Compound & Symmetry & Case & Functional & Remark & E_surf [J m⁻²] \\
\hline
(010)-oriented monoclinic Al2Si2O7 surface & P2_1/c & 4.7 Å thick film & SevenNet-l3i5 (machine-learned potential) & - & 0.81 \\
(11-20)-oriented trigonal BaCaAg2Zn2 surface & P-3m1 & 4.7 Å thick film & SevenNet-l3i5 (machine-learned potential) & - & 0.51 \\
(110)-oriented monoclinic barium pyrovanadate surface & C2/m & 6.2 Å thick film & HSE06 hybrid DFT & doubtful: the cells may differ in a second way, such as a distortion that only some of them made, so their differences needn't come from the stated change & 0.47 \\
Sn5S6 & C2/m & (010) surface, 11.2 Å film & MACE-MPA-0 (machine-learned potential) & - & 0.40 \\
(001)-oriented orthorhombic FeCoNi surface & Pnma & 14.9 Å thick film & MEAM (force field) & - & 2.31 \\
(11-20)-oriented rhombohedral Mg2Cd3S5 surface & R-3m & 3.8 Å thick film & PBEsol+D3(BJ) & doubtful: it includes the strain energy of another functional's geometry & 0.95 \\
(010)-oriented orthorhombic MnCo2 surface & Cmcm & 6.3 Å thick film & mBEEF & doubtful: it includes the strain energy of another functional's geometry & 1.91 \\
(11-20)-oriented hexagonal VW2CN2 surface & P-6m2 & 5.7 Å thick film & MACE-MPA-0 (machine-learned potential) & - & 2.32 \\